First-principles data

gaseous CI3⁻, singlet, anion of: triiodomethyl radical by ωB97X-D3(BJ) → centre-to-ligand C–I distance 2.206 angstrom, I–C–I angle 104 °